r²SCAN gives AlCo₃Fe₂ in C2/m (remark: doubtful: it includes the strain energy of another functional's geometry) an E_form of -0.22 eV/atom.

HSE06 predicts that Co2B3 in P63/mmc has an E_form of 0.16 eV/atom.

r²SCAN gives NbPd₁₂TiV₂ in I4/mmm (remark: doubtful: it includes the strain energy of another functional's geometry) an E_form of -0.41 eV/atom.

PET-OMat-S (machine-learned potential) gives Cd₃Hg₂Se₃Te₂ in R3m an E_form of -0.39 eV/atom.

PBE gives Ti2Cr2FeBi2 in I4/m an E_form of 0.05 eV/atom.

r2SCAN-L predicts that BaO₈Pd₄ in R3̄m (remark: doubtful: it includes the strain energy of another functional's geometry) has an E_form of -0.89 eV/atom.

PET-OMat-S (machine-learned potential) predicts that LiZr₄ in C2/m has an E_form of 0.12 eV/atom.

PBEsol predicts that IrMoNb₂ in P4/mmm has an E_form of -0.29 eV/atom.

vdW-DF2 predicts that monoclinic BaBiO₃ in C2/m has an E_form of -2.16 eV/atom.

r2SCAN-L predicts that CoIr₂NiSi₂ in P3m1 (remark: doubtful: it includes the strain energy of another functional's geometry) has an E_form of -0.32 eV/atom.

BEEF-vdW gives Pd₅SeY in P4/mmm an E_form of -0.58 eV/atom.

RPA@PBEsol gives CoNi₂PtW₂ in P4mm (remark: doubtful: it includes the strain energy of another functional's geometry) an E_form of 0.04 eV/atom.

LAK predicts that ordered Mo₀.₅W₀.₅B₂ in R3̄m (R3̄m ordering, 0% unlike pairs) (remark: doubtful: it includes the strain energy of another functional's geometry) has an E_form of -0.36 eV/atom.

MACE-MPA-0 (machine-learned potential) gives Al5AsSe4 in Immm an E_form of -0.43 eV/atom.

SCAN gives AlCrFe₂ in F4̄3m an E_form of -0.06 eV/atom.

PBEsol gives GeSiTa in P3₁12 an E_form of -0.43 eV/atom.